Calculated properties

[r²SCAN+D4] Sb2TeS6 [C2/m], (40-1) surface: surface energy per unit area = 0.26 J m⁻²
[hybrid DFT (HSE06)] KGeIO6 [P312, #149]: theoretical bandgap energy = 4.73 eV
[DFT (r2SCAN)] Bi7MnGa16S32 [I4, #79]: enthalpy of formation = -0.72 eV atom⁻¹
[DFT (r2SCAN)] TlSe-type InGaTe2 [I4/mcm], no spin: enthalpy of formation = -0.25 eV atom⁻¹
[DFT (r2SCAN)] hexagonal YMnO3 [P63cm, #185]: enthalpy of formation = -3.04 eV atom⁻¹
[DFT (r2SCAN)] ScNb3C4 [Cmmm, #65]: theoretical bandgap energy = 0.00 eV
[DFT (r2SCAN)] Tb2Ir3Ga [R-3m, #166]: enthalpy of formation = -0.93 eV atom⁻¹
[DFT (r2SCAN)] stannite-type Cu2MgSnS4: magnetic moment = 0.00 μ_B/atom